DFT results

| compound | space group | method | Fermi-level density of states [per eV per atom] |
|---|---|---|---|
| Sr₆AsS₄ | Cmcm, No. 63 | r²SCAN+rVV10 | 0.024 |
| CaHg₂ | P6/mmm, No. 191 | r2SCAN | 0.42 |
| Ba₄Mg₃Ag | P4/mmm, No. 123 | r2SCAN | 0.96 |
| Ca₂MnRh₄P₃ | P-4m2, No. 115 | r2SCAN | 0.35 |
| Ca₂IrZnN | P4/mmm, No. 123 | r2SCAN | 0.25 |
| Ba₂AgAl₂ | C2/c, No. 15 | r2SCAN | 0.54 |
| NiGaTe | R-3m, No. 166 | r²SCAN+rVV10 | 0.36 |
| La₂Co₃RuSi₄ | P-4m2, No. 115 | r2SCAN | 0.59 |
| Ba₄CaMg | P4/mmm, No. 123 | r2SCAN | 0.95 |
| Sr₃PtIn₃ | C2/m, No. 12 | r2SCAN | 0.58 |
| Ba₂MgIn₃Al₄ | P-4m2, No. 115 | r2SCAN | 0.26 |
| AgIn₁₂Sn₆ | R-3, No. 148 | r2SCAN | 0.43 |
| PtCu₄Au₂ | I4/mmm, No. 139 | r2SCAN | 0.31 |
| CoAuTe₄ | P2/m, No. 10 | r²SCAN+rVV10 | 0.25 |
| Nb₂PdSn | Immm, No. 71 | r2SCAN | 0.72 |
| La₃MnSi₂ | Pnma, No. 62 | r2SCAN | 0.49 |
| Sc3CuGe3 | C2/m | r2SCAN | 0.46 |
| MgCu₅In₂ | P4/mmm, No. 123 | r2SCAN | 0.24 |
| Ba₂AgAuSb₂ | P-6m2, No. 187 | r²SCAN+rVV10 | 0.014 |
| Co₂AuTe₄ | Fd-3m, No. 227 | r2SCAN | 0.32 |
| Zr₄FeSi | P4/mcc, No. 124 | r2SCAN | 0.58 |
| Ta₃Mn₄Ga | P4/mmm, No. 123 | r2SCAN | 0.32 |
| CaMg₁₄Hf | P-6m2, No. 187 | r2SCAN | 0.51 |
| NbIr3In2 | P4/mmm | r2SCAN | 0.51 |